DFT results

DD-PBE0 gives an O vacancy holding one H in amorphous InGaZnO4 of low density (5.53 g/cm³) (24 sampled sites that can trap electrons, Fermi level at the conduction band minimum) (remark: a learned potential made the glass; not checked against measurements) a fraction of sites where charge state +1 has the lowest formation energy of 58 % and a fraction of sites where charge state -1 has the lowest formation energy of 42 %.
HISS predicts that interstitial H in amorphous In-Ga-Zn-O with an In:Ga:Zn atomic ratio of 3:1:1 (Fermi level at the conduction band minimum (CBM), statistics over 32 possible electron trap sites) (remark: a learned potential made the glass) has a fraction of sites where charge state +1 has the lowest formation energy of 100 %.
DD-PBE0 predicts that an O vacancy with one H inside, in amorphous InZnO (cation ratio In:Zn = 1:5) (Fermi level at the conduction band minimum (CBM), statistics over 17 possible electron trap sites) (remark: a learned potential made the glass; not checked against measurements) has a fraction of sites where charge state +1 has the lowest formation energy of 94 % and a fraction of sites where charge state -1 has the lowest formation energy of 6 %.